{"formula": "Ge2O5Sr", "sg": "P-1, no. 2", "case": "point defect Si_Ge (site 1 of 3), 1 in 8", "xc": "HSE06", "calculated widest gap near the Fermi level [eV]": 4.437, "calculated gap between filled and empty levels [eV]": 4.437}